First-principles data

Task: estimate the r2SCAN result for Li2AgSn (Fm-3m, cubic) (in the unit cell of Rh2AgSn).
Answer: average nearest-neighbour interatomic distance 2.742 Å and average Li-site bond length (8 nearest neighbors) 2.742 Å

Q: What does r2SCAN give for InGa3PSb3 (P3m1) (-3% uniaxial strain along [1-100], other dimensions held)?
A: The average nearest-neighbour interatomic distance is 2.567 Å, the shortest Sb–X distance (X in the first shell) is 2.596 Å and the distance from antimony to the furthest atom in its first coordination sphere is 2.726 Å.

Q: What does r²SCAN+D3(BJ) give for ZrTi2S2Se4 (P3m1, trigonal) (in the unit cell of ZrSn2S2Se4)?
A: The average nearest-neighbour interatomic distance is 2.584 Å and the average Ti-site bond length (6 nearest neighbors) is 2.581 Å.

Q: What does HSE06 give for In5Al3P8 (Cm, monoclinic) (in the unit cell of In5Al3As8)?
A: The average nearest-neighbour interatomic distance is 2.522 Å and the average P-site bond length (4 nearest neighbors) is 2.575 Å.

Task: estimate the HSE06 result for SrTiNb2O8 (C2/m, monoclinic) (in the unit cell of SrGeNb2O8).
Answer: average nearest-neighbour interatomic distance 1.887 Å and average Ti-site bond length (6 nearest neighbors) 1.941 Å

Task: estimate the r2SCAN result for K3TaS2Se2 (Fmm2, orthorhombic) (in the unit cell of Rb3TaS2Se2).
Answer: average nearest-neighbour interatomic distance 2.701 Å and average K-site bond length (6 nearest neighbors) 3.483 Å

Task: estimate the PBEsol result for inverse Heusler Mn2FeAl (F-43m, cubic) (in the unit cell of Mn2FeGa) (remark: doubtful).
Answer: average nearest-neighbour interatomic distance 2.455 Å and average Al-site bond length (8 nearest neighbors) 2.455 Å

Q: What does r2SCAN give for Ti3Pt3Pb2Si (P3m1, trigonal) (in the unit cell of Ti3Pt3Ge2Si)?
A: The average nearest-neighbour interatomic distance is 2.494 Å and the average Pb-site bond length (4 nearest neighbors) is 2.610 Å.

Q: What does r2SCAN give for indium sulfide (In2S3) (Imm2, orthorhombic) (+2% [100] uniaxial strain, lateral dimensions fixed)?
A: The average nearest-neighbour interatomic distance is 2.443 Å, the shortest S–X distance (X in the first shell) is 2.397 Å and the distance from sulfur to the furthest atom in its first coordination sphere is 2.528 Å.

Q: What does r2SCAN give for Ni3N (P6322) (+2.4% biaxial strain in the (10-10) plane, other dimensions held)?
A: The average nearest-neighbour interatomic distance is 1.881 Å, the shortest Ni–X distance (X in the first shell) is 1.881 Å and the distance from nickel to the furthest atom in its first coordination sphere is 1.893 Å.

Task: estimate the r2SCAN result for ZnGa2SiN4 (I-42m, tetragonal) (in the unit cell of ZnGa2GeN4).
Answer: average nearest-neighbour interatomic distance 1.864 Å and average Si-site bond length (4 nearest neighbors) 1.776 Å

Task: estimate the HSE06 result for Ca3NBi (P6_3/mmc, hexagonal) (in the unit cell of Ca3NSb).
Answer: average nearest-neighbour interatomic distance 2.554 Å and average Bi-site bond length (12 nearest neighbors) 3.556 Å

Task: estimate the r2SCAN result for NaAgLiSb (P6_3mc, hexagonal) ((0001) plane strained biaxially by +1%, remaining dimensions unchanged).
Answer: average nearest-neighbour interatomic distance 2.879 Å, shortest Na–X distance (X in the first shell) 2.906 Å and distance from sodium to the furthest atom in its first coordination sphere 3.716 Å

Task: estimate the r2SCAN result for Zr2MoPd (P4/mmm, tetragonal) (in the unit cell of Ta2MoPd).
Answer: average nearest-neighbour interatomic distance 2.772 Å and average Zr-site bond length (14 nearest neighbors) 2.968 Å

Task: estimate the r²SCAN+D3(BJ) result for VWS4 (Amm2, orthorhombic) (in the unit cell of NbWS4).
Answer: average nearest-neighbour interatomic distance 2.397 Å and average V-site bond length (6 nearest neighbors) 2.377 Å

Q: What does r²SCAN+rVV10 give for NbSTe (P3m1) (on the lattice of VSTe)?
A: The average nearest-neighbour interatomic distance is 2.571 Å and the average Nb-site bond length (3 nearest neighbors) is 2.458 Å.